anisotropic Eliashberg theory in PBEsol run on A15 AlMo3 finished: anisotropic Eliashberg T_c = 0.0 K; vs expt.: superconducting temperature 0.58 K